Calculated properties

YNi2SiP (100) surface [I4mm, no. 107], 5.8 Å slab
functional: PBEsol+DMFT
maximum long-time d-shell magnetic moment in the paramagnetic phase: 0.108 Bohr magnetons
max. instantaneous d moment: 0.994 Bohr magnetons
quasiparticle mass enhancement factor m*/m_b: 1.188

ordered Ta0.375Nb0.625 [P4/mmm, no. 123]
functional: PBEsol+DMFT
maximum long-time d-shell magnetic moment in the paramagnetic phase: 0.149 Bohr magnetons
max. instantaneous d moment: 1.739 Bohr magnetons
quasiparticle mass enhancement factor m*/m_b: 1.077

D022 NbAl3 [I4/mmm], Be substituting for Al (site 1 of 2), 16.7% Be
functional: PBEsol+DMFT
maximum long-time d-shell magnetic moment in the paramagnetic phase: 0.117 Bohr magnetons
max. instantaneous d moment: 1.727 Bohr magnetons

NiNbO4 [I41md], (110) surface, 9.3 Å film
functional: PBEsol+DMFT
maximum long-time d-shell magnetic moment in the paramagnetic phase: 0.956 Bohr magnetons
max. instantaneous d moment: 1.425 Bohr magnetons

CrAg7 [Fm-3m], neutral Ag vacancy (next to 10 Ag and 2 Cr), 32-atom cell
functional: PBEsol+DMFT
maximum long-time d-shell magnetic moment in the paramagnetic phase: 4.662 Bohr magnetons
max. instantaneous d moment: 4.700 Bohr magnetons

CoPt2 [P-62m, no. 189]
functional: PBEsol+DMFT
maximum long-time d-shell magnetic moment in the paramagnetic phase: 1.510 Bohr magnetons
max. instantaneous d moment: 1.879 Bohr magnetons

Pt5NiP [P4/mmm], Fe substituting for Ni, 1 in 4
functional: PBEsol+DMFT
maximum long-time d-shell magnetic moment in the paramagnetic phase: 3.077 Bohr magnetons
max. instantaneous d moment: 3.196 Bohr magnetons

SrCr4Se8 [R-3m, no. 166]
functional: PBEsol+DMFT
maximum long-time d-shell magnetic moment in the paramagnetic phase: 2.990 Bohr magnetons
max. instantaneous d moment: 3.262 Bohr magnetons

ordered TiTa0.25Nb0.75Ru2 [R-3m, no. 166]
functional: PBEsol+DMFT
maximum long-time d-shell magnetic moment in the paramagnetic phase: 0.132 Bohr magnetons
max. instantaneous d moment: 1.724 Bohr magnetons

Fe3Ge [Pm-3m]
functional: PBEsol+DMFT
maximum long-time d-shell magnetic moment in the paramagnetic phase: 1.506 Bohr magnetons
max. instantaneous d moment: 2.178 Bohr magnetons

Heusler TiCo2Al [Fm-3m], W substituting for Ti, 25% W
functional: PBEsol+DMFT
maximum long-time d-shell magnetic moment in the paramagnetic phase: 0.456 Bohr magnetons
max. instantaneous d moment: 1.585 Bohr magnetons

BaMnWO6 [P312, no. 149]
functional: PBEsol+DMFT
maximum long-time d-shell magnetic moment in the paramagnetic phase: 2.949 Bohr magnetons
max. instantaneous d moment: 3.152 Bohr magnetons

Ni2AuSn2Sb2 (0001) surface [R-3m, no. 166], 8.8 Å slab
functional: PBEsol+DMFT
maximum long-time d-shell magnetic moment in the paramagnetic phase: 0.102 Bohr magnetons
max. instantaneous d moment: 0.976 Bohr magnetons
quasiparticle mass enhancement factor m*/m_b: 1.207

CrIrCo2 (001) surface [Cmcm, no. 63], 8.0 Å slab
functional: PBEsol+DMFT
maximum long-time d-shell magnetic moment in the paramagnetic phase: 1.429 Bohr magnetons
max. instantaneous d moment: 2.589 Bohr magnetons
quasiparticle mass enhancement factor m*/m_b: 1.816

GdFe5 [P6/mmm]
functional: PBEsol+DMFT
maximum long-time d-shell magnetic moment in the paramagnetic phase: 1.430 Bohr magnetons
max. instantaneous d moment: 2.176 Bohr magnetons

L21 MnCo2Al
functional: PBEsol+DMFT
maximum long-time d-shell magnetic moment in the paramagnetic phase: 3.192 Bohr magnetons
max. instantaneous d moment: 3.425 Bohr magnetons